With transition-state theory on rev-vdW-DF2//r²SCAN+rVV10, we obtain for the reaction [C2H5O]* + Ru(EtCp)2 → EtCp* + [C2H5O]Ru(EtCp) (Ru(EtCp)2 = bis(ethylcyclopentadienyl)ruthenium) at a full inhibitor layer of ethanol (bound by EtOH → C2H5O* + ½ H2; 6.7 per nm²), less one molecule per cell, on clean TiN(100) (1.78 nm² cell, gas at 10 Pa) (remark: not checked against measurements; a lower path may exist; from a constrained structure, not a true saddle; with estimated vibrations) a log10 of the probability of reaction per gas-surface collision at 250 °C of -58.8.

With transition-state theory with Eckart tunneling on ωB97M-V//ωB97X-D3(BJ), we obtain for the gas-phase reaction Hf(CH3)2Cp2 + cyclo[OSiH2OSiH2OSiH2] → Hf(OSiH2OSiH2OSiH2(cyclo[CHCHCHCHCH]))(CH3)2Cp (second reactant: a molecular model of a siloxane ring of three Si; surface modeled: silica) (remark: not checked against measurements; another of the model's groups binds in the highest saddle, which may lie too low) a log₁₀ reaction probability per collision (100 °C, high-pressure limit) of -29.3, a log₁₀ reaction probability per collision (200 °C, high-pressure limit) of -24.5, a log₁₀ reaction probability per collision (300 °C, high-pressure limit) of -21.3 and a log₁₀ reaction probability per collision (400 °C, high-pressure limit) of -19.0.

With transition-state theory on optB88-vdW//r²SCAN+rVV10, we obtain for the reaction [CH3S]* + HfCl4 → Cl* + [CH3S]HfCl3 at a full inhibitor layer of methanethiol (bound by MeSH → CH3S* + ½ H2; 6.1 per nm²), less one molecule per cell, on clean Cu(111) surface (1.48 nm² cell, gas at 10 Pa) (remark: not checked against measurements; no saddle was found; the products lie above the transition state; with estimated vibrations) a log10 of the probability of reaction per gas-surface collision at 250 °C of -4.7.

Calculations on the gas-phase addition MoO2Cl2 + NH3 → MoO(NH2)(OH)Cl2 with transition-state theory with Eckart tunneling on ωB97M-V//ωB97X-D3(BJ) (remark: not checked against measurements; may be far slower at low pressure) yield a log₁₀ reaction probability per collision (100 °C, high-pressure limit) of -18.4, a log₁₀ reaction probability per collision (200 °C, high-pressure limit) of -15.5, a log₁₀ reaction probability per collision (300 °C, high-pressure limit) of -13.6 and a log₁₀ reaction probability per collision (400 °C, high-pressure limit) of -12.2.

Calculations on the gas-phase reaction Ru(EtCp)2 + Si(NH2)4 → Ru(NHSi(NH2)3)(EtCp) + EtCpH (second reactant: a molecular model of an amino group; surface modeled: silicon nitride; EtCpH: 1-ethylcyclopentadiene) with transition-state theory with Eckart tunneling on ωB97M-V//ωB97X-D3(BJ) (remark: not checked against measurements; another of the model's groups binds in the highest saddle, which may lie too low) yield a log₁₀ reaction probability per collision (100 °C, high-pressure limit) of -34.1, a log₁₀ reaction probability per collision (200 °C, high-pressure limit) of -28.3, a log₁₀ reaction probability per collision (300 °C, high-pressure limit) of -24.5 and a log₁₀ reaction probability per collision (400 °C, high-pressure limit) of -21.8.

Calculations on the gas-phase oxidative-addition pathway from Mo(CO)5 + CH3OH to MoH(CH3O)(CO)5 with transition-state theory with Eckart tunneling on ωB97M-V//ωB97X-D3(BJ) (remark: this method missed its lab check on rates; may be far slower at low pressure) yield a log₁₀ reaction probability per collision (100 °C, high-pressure limit) of -17.7, a log₁₀ reaction probability per collision (200 °C, high-pressure limit) of -15.0, a log₁₀ reaction probability per collision (300 °C, high-pressure limit) of -13.2 and a log₁₀ reaction probability per collision (400 °C, high-pressure limit) of -11.9.

Calculations on the gas-phase insertion ZrF4 + SiH2 → Zr(SiH2F)F3 with transition-state theory with Eckart tunneling on ωB97M-V//ωB97X-D3(BJ) (remark: this method missed its lab check on rates; in ωB97M-V at 300 °C it's limited by collisions, so only an upper bound; overstated, as the saddle lies below the reactants; may be far slower at low pressure) yield a log₁₀ reaction probability per collision (100 °C, high-pressure limit) of 0.0, a log₁₀ reaction probability per collision (200 °C, high-pressure limit) of 0.0, a log₁₀ reaction probability per collision (300 °C, high-pressure limit) of 0.0 and a log₁₀ reaction probability per collision (400 °C, high-pressure limit) of 0.0.

Calculations on the reaction of SiCl4 with SiH2Cl2 to form SiHCl2SiCl3 and HCl in the gas phase with transition-state theory with Eckart tunneling on ωB97M-V//ωB97X-D3(BJ) (remark: not checked against measurements) yield a log₁₀ reaction probability per collision (100 °C, high-pressure limit) of -44.3, a log₁₀ reaction probability per collision (200 °C, high-pressure limit) of -35.9, a log₁₀ reaction probability per collision (300 °C, high-pressure limit) of -30.5 and a log₁₀ reaction probability per collision (400 °C, high-pressure limit) of -26.6.

With transition-state theory with Eckart tunneling on ωB97M-V//ωB97X-D3(BJ), we obtain for the gas-phase oxidative addition Ir(hfac)(CO)2 + H2 → IrH2(hfac)(CO)2 (hfac: hexafluoroacetylacetonate) (remark: this method missed its lab check on rates; may be far slower at low pressure) a log₁₀ reaction probability per collision (100 °C, high-pressure limit) of -15.1, a log₁₀ reaction probability per collision (200 °C, high-pressure limit) of -12.5, a log₁₀ reaction probability per collision (300 °C, high-pressure limit) of -10.9 and a log₁₀ reaction probability per collision (400 °C, high-pressure limit) of -9.7.

With transition-state theory with Eckart tunneling on ωB97M-V//ωB97X-D3(BJ), we obtain for the gas-phase ligand-exchange reaction TiF4 + SiH3N(CH3)2 → Ti(N(CH3)2)F3 + SiH3F (remark: not checked against measurements; overstated, as the saddle lies below the reactants) a log₁₀ reaction probability per collision (100 °C, high-pressure limit) of -6.5, a log₁₀ reaction probability per collision (200 °C, high-pressure limit) of -6.4, a log₁₀ reaction probability per collision (300 °C, high-pressure limit) of -6.3 and a log₁₀ reaction probability per collision (400 °C, high-pressure limit) of -6.2.

Calculations on the reaction Mo(C6H6)2 → C12H11Mo* + H* (by C-H scission) at a full inhibitor layer of (dimethylamino)trimethylsilane (bound by SiMe3(NMe2) → SiC5H14N* + ½ H2; 2.0 per nm²) on clean Mo(110) surface (1.54 nm² cell, gas at 10 Pa) with transition-state theory on r²SCAN+rVV10 (remark: not checked against measurements; a structure isn't fully relaxed; an unconfirmed saddle; the inhibitors move aside, over an unknown barrier; with estimated vibrations) yield a log10 of the probability of reaction per gas-surface collision at 250 °C of -6.2.

Calculations on the homogeneous gas reaction GeH4 + H → GeH3 + H2 (abstraction by H) with transition-state theory with Eckart tunneling on ωB97M-V//ωB97X-D3(BJ) yield a log₁₀ reaction probability per collision (100 °C, high-pressure limit) of -2.7, a log₁₀ reaction probability per collision (200 °C, high-pressure limit) of -2.4, a log₁₀ reaction probability per collision (300 °C, high-pressure limit) of -2.1 and a log₁₀ reaction probability per collision (400 °C, high-pressure limit) of -1.9.

With transition-state theory on r²SCAN+rVV10, we obtain for the reaction Mo(C6H6)2 → Mo(C6H6)* + C6H6 on amorphous WO3 with 4.1 OH per nm² (a model of tungsten's native oxide) (1.46 nm² cell, gas at 10 Pa) (remark: this method missed its lab check on sticking probabilities; a lower path may exist; a structure isn't fully relaxed; an upper limit; from a constrained structure, not a true saddle; may be too low, as electrons probably enter the slab's coarsely sampled conduction band; one patch of a glass that a learned potential made; with estimated vibrations) a log10 of the probability of reaction per gas-surface collision at 250 °C of -3.0.

With transition-state theory on optB88-vdW//r²SCAN+rVV10, we obtain for the reaction N-H* + Mo(NMe2)4 → N-Mo(NMe2)3* + HNMe2 (Mo(NMe2)4 = tetrakis(dimethylamido)molybdenum) on amorphous Si3N4 surface with 4.3 NH2 nm⁻² and 4.3 NH nm⁻² (1.16 nm² cell, gas at 10 Pa) (remark: r2SCAN+rVV10 missed its lab check on sticking probabilities; its edge-sharing tetrahedra may be unusually reactive; one patch of a glass that a learned potential made; the slab has a lower form) a log10 of the probability of reaction per gas-surface collision at 250 °C of -4.2.

With transition-state theory with Eckart tunneling on ωB97M-V//ωB97X-D3(BJ), we obtain for the gas-phase silylation Cu(Me-amd) + SiH4 → Cu(SiH3) + HMe-amd (HMe-amd: N,N'-dimethylacetamidine, Me-amd: N,N'-dimethylacetamidinate) (remark: not checked against measurements; overstated, as the saddle lies below the reactants; the pair may be trapped as a complex) a log₁₀ reaction probability per collision (100 °C, high-pressure limit) of -3.9, a log₁₀ reaction probability per collision (200 °C, high-pressure limit) of -4.0, a log₁₀ reaction probability per collision (300 °C, high-pressure limit) of -4.0 and a log₁₀ reaction probability per collision (400 °C, high-pressure limit) of -4.1.

Calculations on the gas-phase ligand exchange Cu(acac)2 + SiH2Cl2 → Cu(acac)Cl + SiH2ClOC(CH3)(CHC(CH3)(O)) (acac: acetylacetonate) with transition-state theory with Eckart tunneling on ωB97M-V//ωB97X-D3(BJ) (remark: not checked against measurements) yield a log₁₀ reaction probability per collision (100 °C, high-pressure limit) of -13.5, a log₁₀ reaction probability per collision (200 °C, high-pressure limit) of -12.1, a log₁₀ reaction probability per collision (300 °C, high-pressure limit) of -11.1 and a log₁₀ reaction probability per collision (400 °C, high-pressure limit) of -10.4.

With transition-state theory with Eckart tunneling on ωB97M-V//ωB97X-D3(BJ), we obtain for the gas-phase reaction Si(CH3)3(OCH3) + cyclo[OSiH2OSiH2] → Si(CH3)3(OSiH2OSiH2OCH3) (second reactant: a molecular model of a siloxane ring of two Si; surface modeled: silica) (remark: not checked against measurements) a log₁₀ reaction probability per collision (100 °C, high-pressure limit) of -10.4, a log₁₀ reaction probability per collision (200 °C, high-pressure limit) of -9.7, a log₁₀ reaction probability per collision (300 °C, high-pressure limit) of -9.1 and a log₁₀ reaction probability per collision (400 °C, high-pressure limit) of -8.7.

Calculations on the gas-phase protolysis Ni(CH2CHCH2)Cp + N2H4 → Ni(CH2CHCH2)(NH2NH) + CpH with transition-state theory with Eckart tunneling on ωB97M-V//ωB97X-D3(BJ) (remark: this method missed its lab check on rates) yield a log₁₀ reaction probability per collision (100 °C, high-pressure limit) of -20.6, a log₁₀ reaction probability per collision (200 °C, high-pressure limit) of -17.3, a log₁₀ reaction probability per collision (300 °C, high-pressure limit) of -15.2 and a log₁₀ reaction probability per collision (400 °C, high-pressure limit) of -13.6.

With transition-state theory with Eckart tunneling on ωB97M-V//ωB97X-D3(BJ), we obtain for the gas-phase conversion of NbBr5 to NbBr4I via protonolysis by HI with release of HBr (remark: this method missed its lab check on rates) a log₁₀ reaction probability per collision (100 °C, high-pressure limit) of -8.1, a log₁₀ reaction probability per collision (200 °C, high-pressure limit) of -7.3, a log₁₀ reaction probability per collision (300 °C, high-pressure limit) of -6.7 and a log₁₀ reaction probability per collision (400 °C, high-pressure limit) of -6.2.

With transition-state theory on rev-vdW-DF2//r²SCAN+rVV10, we obtain for the reaction H2 → H* + H* on clean Ir(111) surface (1.02 nm² cell, gas at 10 Pa) (remark: r2SCAN+rVV10 missed its lab check on barriers; no saddle was found) a log10 of the probability of reaction per gas-surface collision at 250 °C of 0.0.

Calculations on the gas-phase abstraction Co(tmeda)Cl2 + H → Co(CH3N(CH2)CH2CH2N(CH3)CH3)Cl2 + H2 (tmeda: tetramethylethylenediamine) with transition-state theory with Eckart tunneling on ωB97M-V//ωB97X-D3(BJ) (remark: not checked against measurements; spin-contaminated) yield a log₁₀ reaction probability per collision (100 °C, high-pressure limit) of -12.4, a log₁₀ reaction probability per collision (200 °C, high-pressure limit) of -10.7, a log₁₀ reaction probability per collision (300 °C, high-pressure limit) of -9.5 and a log₁₀ reaction probability per collision (400 °C, high-pressure limit) of -8.6.

Calculations on the reaction Mo(MeCp)(CO)2(NO) → O* + C8H7MoNO2* (Mo(MeCp)(CO)2(NO) = dicarbonyl(methylcyclopentadienyl)(nitrosyl)molybdenum) at a full inhibitor layer of aniline (bound by aniline → C6H6N* + ½ H2; 2.0 per nm²) on bare W(110) (1.48 nm² cell, gas at 10 Pa) with transition-state theory on optB88-vdW//r²SCAN+rVV10 (remark: not checked against measurements; an upper limit; with estimated vibrations) yield a log10 of the probability of reaction per gas-surface collision at 250 °C of 0.0.

Calculations on the gas-phase ligand exchange SiH3N(CH3)2 + Al(C2H5)3 → SiH3CH2CH3 + Al(N(CH3)2)(C2H5)2 with transition-state theory with Eckart tunneling on ωB97M-V//ωB97X-D3(BJ) (remark: not checked against measurements; overstated, as the saddle lies below the reactants) yield a log₁₀ reaction probability per collision (100 °C, high-pressure limit) of -8.4, a log₁₀ reaction probability per collision (200 °C, high-pressure limit) of -8.2, a log₁₀ reaction probability per collision (300 °C, high-pressure limit) of -8.0 and a log₁₀ reaction probability per collision (400 °C, high-pressure limit) of -7.9.

Calculations on the gas-phase oxidative addition W(CO)5 + SiH2Cl2 → WH(SiHCl2)(CO)5 with transition-state theory with Eckart tunneling on ωB97M-V//ωB97X-D3(BJ) (remark: this method missed its lab check on rates; overstated, as the saddle lies below the reactants; may be far slower at low pressure) yield a log₁₀ reaction probability per collision (100 °C, high-pressure limit) of -2.0, a log₁₀ reaction probability per collision (200 °C, high-pressure limit) of -2.8, a log₁₀ reaction probability per collision (300 °C, high-pressure limit) of -3.3 and a log₁₀ reaction probability per collision (400 °C, high-pressure limit) of -3.6.